* Y5Ge3 (P63/mcm), Sc substituting for Y (8-fold site), 1 in 20: r²SCAN electronic density of states near the Fermi level (within about 0.4 eV) 0.542 states/eV per atom
* hexagonal Al₃MnZr₃Si₂(101̄0) slab (P6̄2m, #189), 11.4 Å thick film: r2SCAN+rVV10 electronic density of states near the Fermi level (within about 0.2 eV) 0.400 states/eV per atom